Computed values

| compound | symmetry | case | functional | remark | result |
|---|---|---|---|---|---|
| OH-terminated α-cristobalite SiO2(101), 4.9 single SiOH/nm² | - | reaction O-Hf(C5H5)(NMe2)2* → O-Hf(C5H5)(NMeCH2)* + HNMe2 (hydrogen transfer between ligands; following O-H* + HfCp(NMe2)3 → O-Hf(C5H5)(NMe2)2* + HNMe2; the grafted Hf is bonded to one O of the surface), 1.63 nm² surface cell | r2SCAN+rVV10 | - | Bader charge of the reacting Hf atom at the transition state 2.40 e; Bader charge of the reacting C atom at the transition state -0.06 e; Bader charge of the reacting H atom at the transition state 0.34 e; Bader charge of the reacting N atom at the transition state -1.23 e |
| Ta | Im-3m | Ta migration by the vacancy mechanism, path: a nearest-neighbour hop | RPBE | the same calculation in PBEsol missed its lab check | migration volume (positive if pressure raises the barrier) 0.5 Å3; rate of change of the diffusion barrier with equibiaxial tensile strain in the (110) plane, lowest value over orientations -43 meV/%; strain derivative of the migration barrier for biaxial strain in the (110) plane (tensile positive), maximum over orientations 31 meV/%; slope of the hopping barrier versus tensile strain for uniaxial loading along [100] -1 meV/% |
| Rh2P | Fm-3m | - | r2SCAN+rVV10//rev-vdW-DF2 | not checked against measurements | ΔG_f(200 °C) in the harmonic approximation, relative to solid Rh and black P -0.825 eV/atom; ΔG_f(300 °C) in the harmonic approximation, relative to solid Rh and black P -0.823 eV/atom; ΔG_f(400 °C) in the harmonic approximation, relative to solid Rh and black P -0.820 eV/atom |
| CHCN adsorbed on Hf/N-terminated HfN(100) | - | - | RPBE//rev-vdW-DF2 | the same calculation in rev-vdW-DF2 missed its lab check; the program warned about an electronic state | reaction energy to form it from the gases CH4, NH3 and H2 2.80 eV |
| wurtzite GaN with Ca on 25% of the cation sites and Ta on 12.5% of the cation sites | - | stress-free, one quasi-random Ga30Ca12Ta6N48 cell | DFT (r2SCAN) | not checked against measurements | lattice constant a 3.362 angstrom; c 5.430 angstrom |
| clean Ru(0001) surface | - | band of the Ru-C stretch of CH bonded to two C and Ru (mixed with the Ru-N stretch of NH bonded to C and Ru; the lower in wavenumber of 2 such; one mode per cell) at the reacting site after the step aniline → NHPh* + H* (aniline dissociates at a bond to H), cell area 1.0 nm² | r2SCAN+rVV10 | such values missed their lab check in r2SCAN+rVV10; the product may have lower forms | harmonic frequency 458 cm⁻¹; harmonic freq. (deuterated, H → D) 444 cm⁻¹ |
| a-InGaZnO (In:Ga:Zn = 3:1:2) | - | O atom (bonded to 2 In and 1 Ga; 2.68 Å from the defect) at interstitial H (charge -1; as a hydroxyl; nearest metals Zn at 2.5 Å, Ga at 2.9 Å, In at 2.9 Å, Ga at 2.9 Å and In at 3.0 Å) | LAK on r2SCAN geometries | such values missed their lab check; a learned potential made the glass; it may ionize in a larger cell; metals trap two of the electrons, and in HSE06 such forms are almost never as stable as charge +1 | nuclear quadrupole coupling constant C_Q of ¹⁷O 4.02 MHz |
| a-Ga-Zn-O (cation ratio Ga:Zn = 1:1) | - | Zn atom (bonded to 3 O and 1 H; to 4 O without the defect; 1.66 Å from the defect) at an O vacancy holding one H (charge -1; as H on metal; the missing O was bonded to 2 Ga and 2 Zn; nearest metals Ga at 1.3 Å, Zn at 1.8 Å, Zn at 2.1 Å, Zn at 3.2 Å and Zn at 3.4 Å) | DFT (r2SCAN) | not checked against measurements; a learned potential made the glass; metals trap two of the electrons, and in HSE06 such forms are almost never as stable as charge +1; without the cell's charged background, about 0.2 eV higher per unit of positive charge; with the core hole its sign may differ | initial-state zinc 1s core-electron binding energy minus its mean value in the film without defects 0.25 eV; initial-state contribution to the Zn 1s binding energy shift, referenced to the same atom with no defect present -0.04 eV |
| Sn on Ga's site with added H near the interface of amorphous SiO2 on amorphous InGaZnO4 | - | 2.6 Å into the amorphous InGaZnO4 from interface 1 | HISS | one site in one model; not checked against measurements | DFT reaction energy of passivation against H2 molecules, E_F at mid-gap in amorphous InGaZnO4 (negative values exothermic) -1.66 eV |
| bare CoSi2(111), ending in a Si-Co-Si trilayer | - | - | PBEsol ΔSCF on r2SCAN+rVV10 geometries | its lab check passed, but had no case like this | bulk Si 2p3/2 core-level BE (interior component, zero at the Fermi level, one-line calibration to experiment) 99.58 eV |
| H at the Σ13 symmetric tilt grain boundary of bcc Mo with boundary plane (431) and tilt axis [-111] | - | substitutional at a Mo site 0.9 Å from the GB plane, one solute per 1.01 nm² | DFT (r2SCAN) | this method missed its lab check; the solute relaxes over 1 Å off that site | segregation energy relative to an interstitial site in bulk Mo (negative = favorable segregation) 0.92 eV |
| a-InGaZnO (In:Ga:Zn = 1:2:1) | - | H atom (neighbours Ga at 1.64 Å (which has 3 O), Ga at 1.83 Å (4 O); nearest O at 2.60 and 2.64 Å) at an O vacancy holding one H (charge 0; as H on metal; the missing O was bonded to 1 In and 2 Ga; nearest metals Ga at 1.9 Å, Ga at 1.9 Å, Zn at 3.0 Å, Ga at 3.1 Å and Ga at 3.2 Å) | HSE06 on r2SCAN geometries | not checked against measurements; a learned potential made the glass; this form is never the stable one in HSE06 | ¹H isotropic hyperfine coupling constant 5.9 MHz; ¹H hyperfine interaction along the principal axis of weakest coupling 5.1 MHz; middle eigenvalue of the ¹H hyperfine matrix (ordered by magnitude) 5.4 MHz; A_max(¹H) (hyperfine principal value of largest magnitude) 7.1 MHz |
| gas-phase dissociation AsMe2(NCO)⁺ → AsMe2 + NCO⁺ | - | - | ωB97M-V//ωB97X-D3(BJ) | not checked against measurements | dissociation energy (T = 0 K) 6.55 eV |
| one N atom replacing one O atom in amorphous In-Ga-Zn oxide (In:Ga:Zn atomic ratio 5:1:3) | - | where the host O had one 2.10 Å bond to Zn and three bonds to In of 2.10, 2.12 and 2.33 Å | HISS | a learned potential made the glass; not checked against measurements, and a related check on crystals missed; one site in one model | (+/−) level's depth below the conduction band minimum 1.42 eV; (+/−) level relative to the valence band maximum 1.75 eV |
| uncovered monoclinic ZrO2 (-111) | - | etch step *Zr + *OH + HCl(g) → *Zr-Cl + H2O(g) (HCl turning OH into H2O; once the site has reacted with 1 HCl), 1.33 nm² surface cell | RPBE//r2SCAN+rVV10 | not checked against measurements; other bonds change too | effective barrier including desorption, defined as the largest rise from any state to a later state 0.19 eV |
| TiOsSi | #46 | crystal structure from r2SCAN, cell edges c, a, b in order of increasing length | r2SCAN + spin-orbit coupling + Boltzmann transport with a constant mean free path | the same calculation in r2SCAN missed its lab check; a component's sign depends on the scattering that is assumed; so anisotropic that a polycrystal's value can lie far from the mean | low-field Hall coefficient R_0 for H ∥ a at T = 295 K -1.64 ×10⁻¹⁰ m³/C; ordinary Hall coefficient R_0 at 295 K in a weak field parallel to b (negative for electron-like carriers) 4.15 ×10⁻¹⁰ m³/C; 295 K low-field ordinary Hall coefficient (B along c, electrons negative, holes positive) -9.57 ×10⁻¹⁰ m³/C; ordinary ⟨R_H⟩ (295 K, B → 0, orientation average) -2.36 ×10⁻¹⁰ m³/C |